Relaxed structures from a DFT study of Pd on Al's site in Al4Sb3As (P-43m)

They can include metastable forms and reference structures, such as a clean host or a free molecule. Learned potentials proposed many of the starting structures, and made any amorphous part.

A periodic cell (Al23As6PdSb18, charge -2, net moment 1 μB), relaxed in DD-RSH-CAM:
48
Lattice="-6.0351 -6.0351 6.0351 -6.0351 6.0351 6.0351 -6.0351 0 -12.0703" pbc="T T T"
Sb -9.037 -0.006 -9.043
Al -7.495 1.53 -7.489
Al -10.537 -1.505 -7.423
As -6.055 0.03 -6.056
As -12.049 -0.033 -6.016
Sb -9.081 3.057 -6.016
Sb -9.046 -3.114 -5.947
Pd -10.686 -4.69 -4.641
Al -7.493 -1.466 -4.643
Al -10.616 1.462 -4.581
Al -4.604 1.466 -4.624
Al -13.457 -1.506 -4.506
Sb -3.05 0.003 -3.067
Sb -11.985 -3.092 -3.001
Sb -6.047 -3 -3.007
Sb -15.056 -0.008 -2.993
Sb -9.059 -0.029 -3.024
Sb -12.057 3.056 -3.045
Al -4.57 -1.461 -1.457
Al -7.499 1.449 -1.472
Al -10.603 4.67 -1.504
Al -10.675 -1.455 -1.444
Al -13.504 1.519 -1.441
Sb -9.038 -2.99 0
As -12.069 0.035 0.015
As -6.035 -0.002 -0.019
Sb -9.077 3.032 -0.03
Al -1.439 -1.421 1.392
Al -4.565 1.424 1.433
Al -7.49 4.559 1.445
Al -7.466 -1.451 1.464
Al -13.565 -1.371 1.48
Al -10.626 1.471 1.462
Sb -12.084 -2.998 3
Sb -6.018 -3.012 3.045
Sb -9.046 0.007 3.029
Sb -15.092 0.149 3.008
Sb -6.023 2.98 2.993
Al -7.498 -4.629 4.556
Al -10.61 -1.467 4.601
Al -13.495 1.437 4.62
Al -7.459 1.435 4.612
Al -4.635 4.602 4.579
As -6.098 6.008 5.948
Sb -9.019 -3.024 6.042
As -12.05 -0.013 6.066
Sb -9.065 2.99 6.051
Al -10.606 1.428 7.524

A periodic cell (Al23As6PdSb18, charge -3), relaxed in DD-RSH-CAM:
48
Lattice="-6.0351 -6.0351 6.0351 -6.0351 6.0351 6.0351 -6.0351 0 -12.0703" pbc="T T T"
Sb -8.998 0.034 -9.073
Al -10.512 -1.429 -7.453
Al -7.43 1.561 -7.529
As -6.019 0.043 -6.063
As -12.047 0.007 -6.021
Sb -9.043 3.041 -6.018
Sb -9.115 -3.037 -5.938
Al -7.498 -1.432 -4.664
Pd -10.683 -4.652 -4.639
Al -10.608 1.485 -4.57
Al -4.571 1.461 -4.615
Al -13.466 -1.44 -4.486
Sb -11.958 -3.03 -3.06
Sb -6.075 -2.996 -3.003
Sb -15.075 0.029 -2.967
Sb -9.05 -0.004 -3.01
Sb -3.014 0.015 -3.037
Sb -12.058 3.042 -3.005
Al -4.57 -1.465 -1.463
Al -7.485 1.449 -1.452
Al -10.558 4.632 -1.474
Al -10.699 -1.419 -1.439
Al -13.551 1.558 -1.381
Sb -9.04 -2.984 -0.017
As -6.018 -0.005 -0.006
Sb -9.065 2.998 0.021
As -12.097 0.046 0.051
Al -4.542 1.442 1.426
Al -7.471 -1.456 1.468
Al -13.563 -1.398 1.532
Al -10.641 1.464 1.496
Al -7.478 4.555 1.465
Sb -12.049 -3.02 3.023
Sb -9.049 0.003 3.041
Sb -15.135 0.087 2.995
Sb -5.999 2.985 3.003
Sb -6.01 -2.988 3.061
Al -7.441 -4.633 4.608
Al -10.599 -1.469 4.62
Al -13.54 1.386 4.586
Al -7.463 1.451 4.607
Al -4.614 4.6 4.61
As -6.036 6.013 6.01
Sb -8.99 -3.004 6.055
As -12.052 -0.01 6.076
Sb -9.066 2.997 6.058
Al -7.44 4.607 7.438
Al -10.62 1.441 7.536

A periodic cell (Al23As6PdSb18, charge +3), relaxed in DD-RSH-CAM with forces of up to 0.10 eV/Å left:
48
Lattice="-6.0351 -6.0351 6.0351 -6.0351 6.0351 6.0351 -6.0351 0 -12.0703" pbc="T T T"
Sb -9.06 -0.064 -9
Al -7.463 1.384 -7.5
Sb -9.026 3.011 -6.075
As -12.061 0.027 -6.032
As -6.033 0.007 -6.015
Sb -9.059 -3.082 -5.925
Pd -10.652 -4.76 -4.709
Al -10.599 1.463 -4.58
Al -4.621 1.494 -4.576
Al -7.446 -1.431 -4.525
Sb -11.926 -3.141 -3.124
Sb -15.022 -0.069 -3.023
Sb -9.025 0.022 -3.017
Sb -3.053 -0.004 -3.043
Sb -12.084 3.021 -3.001
Al -10.523 -1.459 -1.46
Al -10.681 4.642 -1.467
Al -4.581 -1.433 -1.432
Al -13.505 1.385 -1.441
Al -7.455 1.466 -1.435
Sb -9.027 -3.043 0.019
As -12.019 -0.022 -0.042
As -6.025 -0.001 0.001
Sb -9.034 3.075 -0.047
Al -13.512 -1.407 1.364
Al -7.45 -1.438 1.45
Al -10.584 1.452 1.393
Al -7.477 4.622 1.443
Al -1.492 -1.482 1.469
Al -4.587 1.417 1.48
Sb -6.015 -3.062 3.001
Sb -12.105 -2.958 3.025
Sb -9.036 0.004 2.992
Sb -15.074 0.126 2.997
Sb -12.008 2.994 3.008
Sb -6.058 3.01 2.998
Al -7.532 -4.555 4.543
Al -4.667 -1.492 4.64
Al -10.601 -1.427 4.58
Al -7.485 1.453 4.573
Al -13.417 1.494 4.654
As -6.153 5.969 5.943
Sb -9.073 -3.049 6.039
Sb -9.059 2.99 6.02
As -12.032 -0.016 6.052
Al -7.422 -1.489 7.404
Al -10.574 1.41 7.493
Al -10.608 -1.456 10.603

A periodic cell (Al23As6PdSb18, charge +2, net moment 1 μB), relaxed in DD-RSH-CAM:
48
Lattice="-6.0351 -6.0351 6.0351 -6.0351 6.0351 6.0351 -6.0351 0 -12.0703" pbc="T T T"
Sb -9.086 -0.071 -8.987
Al -7.471 1.396 -7.513
Al -10.694 -1.517 -7.389
Sb -9.034 3.022 -6.078
As -12.07 0.023 -6.014
As -6.02 0.025 -6.039
Sb -9.009 -3.061 -5.891
Pd -10.646 -4.728 -4.735
Al -10.597 1.462 -4.578
Al -4.601 1.501 -4.589
Al -7.406 -1.412 -4.53
Sb -11.945 -3.122 -3.118
Sb -15.042 -0.059 -2.995
Sb -9.011 0.025 -3.023
Sb -3.057 0.005 -3.043
Sb -12.082 3.024 -3.002
Al -10.515 -1.485 -1.486
Al -10.66 4.662 -1.504
Al -4.573 -1.433 -1.427
Al -13.491 1.392 -1.423
Al -7.457 1.474 -1.442
Sb -9.04 3.089 -0.065
Sb -9.006 -3.026 0.019
As -0.163 -0.059 -0.038
As -11.997 -0.031 -0.049
As -6.028 0.008 0.006
Al -13.506 -1.41 1.359
Al -10.569 1.46 1.394
Al -7.491 4.612 1.445
Al -1.523 -1.505 1.483
Al -7.444 -1.444 1.463
Al -4.601 1.43 1.496
Sb -6.024 -3.063 3.032
Sb -12.1 -2.956 3.012
Sb -9.034 0.004 2.999
Sb -15.057 0.157 2.964
Sb -11.995 3.009 3.006
Sb -6.062 3.029 3.018
Al -7.554 -4.568 4.562
Al -10.612 -1.428 4.582
Al -13.426 1.502 4.629
Al -7.488 1.452 4.585
Al -4.608 4.595 4.604
Sb -9.089 -3.034 6.049
As -12.054 -0.01 6.049
Sb -9.078 2.979 6.036
Al -7.445 -1.491 7.426
Al -10.598 1.407 7.504

A periodic cell (Al23As6PdSb18, charge -1), relaxed in DD-RSH-CAM:
48
Lattice="-6.0351 -6.0351 6.0351 -6.0351 6.0351 6.0351 -6.0351 0 -12.0703" pbc="T T T"
Sb -9.074 -0.033 -9.008
Al -10.565 -1.569 -7.397
Al -7.569 1.494 -7.432
Sb -9.011 -3.237 -5.978
As -12.044 -0.06 -6.007
As -6.108 0.01 -6.028
Sb -9.115 3.098 -5.998
Pd -10.642 -4.791 -4.606
Al -7.514 -1.532 -4.621
Al -10.617 1.45 -4.581
Al -4.651 1.476 -4.618
Al -13.431 -1.58 -4.533
Sb -3.085 0.001 -3.09
Sb -12.041 3.094 -3.076
Sb -12.008 -3.224 -2.972
Sb -15.009 -0.047 -3.015
Sb -9.062 -0.05 -3.034
Al -10.647 -1.52 -1.47
Al -13.438 1.48 -1.505
Al -7.507 1.452 -1.487
Al -10.64 4.722 -1.508
Al -4.564 -1.449 -1.444
Sb -9.075 3.07 -0.069
Sb -9.04 -2.993 0.038
As -12.029 0.015 -0.03
As -6.039 0.016 -0.021
Al -1.435 -1.36 1.395
Al -13.574 -1.312 1.443
Al -10.6 1.474 1.431
Al -7.494 4.57 1.443
Al -7.459 -1.428 1.466
Al -4.585 1.429 1.46
Sb -12.127 -2.956 2.988
Sb -6.014 -3.02 3.017
Sb -9.038 0.023 3.029
Sb -12.043 3.028 3.028
Sb -6.033 3.011 3.019
Sb -15.029 0.243 3.082
Al -7.567 -4.581 4.486
Al -10.618 -1.453 4.589
Al -7.453 1.435 4.626
Al -13.416 1.507 4.7
As -6.143 -5.95 5.909
Sb -9.052 -3.029 6.034
As -12.023 -0.011 6.086
Sb -9.035 3.02 6.061
Al -10.559 1.429 7.525
Al -10.678 -1.374 10.622

A periodic cell (Al23As6PdSb18, charge +1, net moment 2 μB), relaxed in DD-RSH-CAM with forces of up to 0.11 eV/Å left:
48
Lattice="-6.0351 -6.0351 6.0351 -6.0351 6.0351 6.0351 -6.0351 0 -12.0703" pbc="T T T"
Sb -9.068 -0.044 -8.996
Al -7.517 1.438 -7.454
Al -10.647 -1.517 -7.41
Sb -9.01 -3.128 -5.961
As -12.064 -0.01 -6.011
As -6.058 0.016 -6.018
Sb -9.073 3.046 -6.032
Pd -10.687 -4.669 -4.663
Al -13.471 -1.511 -4.591
Al -7.465 -1.462 -4.556
Al -10.611 1.453 -4.573
Al -4.614 1.485 -4.583
Sb -12.008 -3.116 -2.998
Sb -15.047 -0.041 -3.018
Sb -9.041 -0.004 -3.022
Sb -3.05 0.005 -3.044
Sb -12.071 3.043 -3.029
Al -13.479 1.419 -1.471
Al -7.48 1.465 -1.46
Al -10.672 4.673 -1.493
Al -10.574 -1.466 -1.447
Al -4.573 -1.436 -1.437
Sb -9.054 3.085 -0.064
Sb -9.028 -3.013 0.03
As -12.025 0.005 -0.025
As -6.033 0.011 -0.005
Al -13.53 -1.383 1.397
Al -10.589 1.478 1.418
Al -7.49 4.6 1.444
Al -7.457 -1.433 1.467
Al -1.478 -1.445 1.453
Al -4.588 1.425 1.477
Sb -12.106 -2.961 3.01
Sb -6.025 -3.038 3.026
Sb -9.044 0.015 3.01
Sb -15.088 0.154 2.978
Sb -12.024 3.021 3.023
Sb -6.056 3.009 3.007
Al -7.53 -4.578 4.551
Al -10.611 -1.439 4.587
Al -7.481 1.444 4.598
Al -13.458 1.499 4.632
Al -4.602 4.59 4.567
Sb -9.063 -3.034 6.044
As -12.056 -0.003 6.048
Sb -9.057 3.007 6.043
As -6.117 6 5.961
Al -10.594 1.43 7.502

A periodic cell (Al23As6PdSb18, atomic moments summing to 0.6 μB), relaxed in r2SCAN+rVV10:
48
Lattice="-6.0351 -6.0351 6.0351 -6.0351 6.0351 6.0351 -6.0351 0 -12.0703" pbc="T T T"
Sb -9.07 -0.071 -8.997
Al -7.449 1.468 -7.563
Al -10.646 -1.5 -7.361
As -5.987 0.076 -6.083
Sb -9.035 3.01 -6.073
As -12.089 0.014 -6.006
Sb -8.937 -2.978 -5.857
Pd -10.641 -4.618 -4.852
Al -13.517 -1.441 -4.554
Al -7.365 -1.328 -4.567
Al -10.603 1.462 -4.587
Al -4.553 1.491 -4.598
Sb -11.961 -3.059 -3.131
Sb -15.113 -0.013 -2.954
Sb -9.021 0.034 -3.013
Sb -3.026 0.01 -3.018
Sb -12.081 3.005 -2.998
Al -10.591 -1.467 -1.497
Al -10.631 4.675 -1.547
Al -4.577 -1.443 -1.433
Al -13.518 1.44 -1.389
Al -7.466 1.467 -1.425
Sb -9.068 3.08 -0.061
Sb -9.013 -3.009 -0.018
As -12.026 -0.013 -0.027
As -6.027 -0.002 0.022
Al -13.502 -1.44 1.392
Al -10.603 1.468 1.415
Al -7.499 4.598 1.438
Al -7.455 -1.465 1.471
Al -4.577 1.422 1.484
Sb -15.107 0.122 2.843
Sb -12.076 -3.001 3.014
Sb -9.044 -0.001 3.004
Sb -12.033 3.038 3.004
Sb -6.056 3.01 2.998
Sb -6.048 -3.048 3.087
Al -13.518 1.462 4.531
Al -10.625 -1.441 4.594
Al -7.484 1.443 4.588
Al -4.648 4.57 4.63
Al -7.502 -4.633 4.653
As -12.103 0.003 6.02
Sb -9.117 2.946 6.036
Sb -9.059 -3.016 6.066
As -6.16 5.905 6.09
Al -10.666 1.412 7.518
Al -7.574 4.483 7.499
